DFT results

InGaZnO4 (amorphous, low density, 5.24 g/cm³), In atom (neighbours O at 2.06, 2.10, 2.13, 2.16 and 2.33 Å; nearest metal Zn at 2.98 Å; 4.39 Å from the defect) at an O vacancy holding one H (charge 0; as H on metal; the missing O was bonded to 1 In, 1 Ga and 1 Zn; nearest metals Ga at 1.7 Å, Zn at 1.9 Å, Zn at 2.9 Å, In at 3.1 Å and In at 3.6 Å) by HSE06 on r2SCAN geometries (remark: a learned potential made the glass; it may ionize in a larger cell) → site-projected s spin magnetisation (PAW sphere) 0.013 electrons, np↑ − np↓ within the atomic PAW sphere 0.003 electrons, l = 2 spin population in the atom's PAW augmentation sphere 0.001 electrons
non-crystalline In–Ga–Zn oxide with [In]:[Ga]:[Zn] = 1:3:6, In atom (bonded to 5 O; 2.57 Å from the defect) at interstitial H (charge +1; as a hydroxyl; nearest metals Ga at 2.4 Å, In at 2.6 Å, In at 2.6 Å, Zn at 2.7 Å and Zn at 2.9 Å) by DFT (r2SCAN) (remark: such values missed their lab check, which had only other elements; a learned potential made the glass) → ¹¹⁵In nuclear quadrupole coupling constant (C_Q) 229 MHz, electric field gradient asymmetry parameter 0.45
isolated slab with 2 metal-atom layers built from bulk ferroelectric Pca21 HfO2 in the (010) orientation, polar axis c, in-plane lattice relaxed, with areas as cut, bare by one-shot HSE06 on r2SCAN+rVV10 orbitals and geometries (remark: not checked against measurements) → bulk energy of the parent phase with respect to monoclinic P21/c bulk 71.9 meV per cation
substrate-free 1L h-BN with one adsorbed Sc atom by hybrid DFT (HSE06) (remark: not checked against measurements) → binding energy of the free neutral atom to the sheet (positive if bound) 0.03 eV